First-principles data

* CaNiZn [#74]: PBEsol+DMFT calculated Eg 0.00 eV
* Cd4HgSe5 [R3m]: HSE06 calculated Eg 0.94 eV